First-principles data

| formula | case | method | remark | result |
|---|---|---|---|---|
| bare NiSi(010), in the setting Pnma, whose b is the shortest axis | C atom (in C4H9S; bonded to 2 H, C and S) of reacted BuSH (split into C4H9S (on Si) and H (on Si)), coverage 0.89 per nm² | r2SCAN ΔSCF on r2SCAN+rVV10 geometries | not checked against measurements; the thin slab distorts; the surface is metastable, as it has a lower form; other products may be lower | core-level C 1s binding-energy shift (relative to C bonded to 2 H, C and S in gaseous BuSH, after adding the adsorbate-free surface's work function) -1.67 eV; initial-state part of the C 1s shift (relative to C bonded to 2 H, C and S in gaseous BuSH, after adding the adsorbate-free surface's work function) 1.02 eV; final-state (screening) part of the C 1s shift (relative to C bonded to 2 H, C and S in gaseous BuSH, after adding the adsorbate-free surface's work function) -2.69 eV |
| α-cristobalite SiO2(101) surface with 4.9 single silanol groups per nm² | C atom (in C12H14O3Y; bonded to H, 2 C and Y; one of 6 alike) of the adsorbed product of the step O-Y(MeCp)2* + O3 → O-Y(MeCp)(MeCpO3)* (earlier: Y(MeCp)3 binds at O-H and loses MeCp as MeCpH), coverage 0.61 per nm² | HSE06 ΔSCF on r2SCAN+rVV10 geometries | not checked against measurements; the product may have lower forms | core-level C 1s binding-energy shift (relative to C bonded to H, 2 C and Y in gaseous Y(MeCp)3, C-C 1.41 Å, C-Y 2.72 Å) -0.16 eV |